* Mg₂Pd₄AuSb [R3̄m]: r2SCAN interband ε2 (0.5 eV) 103, interband ε2 (0.75 eV) 31, interband ε2 (1 eV) 16, interband ε2 (1.25 eV) 12, interband ε2 (1.5 eV) 11, interband ε2 (2 eV) 8.7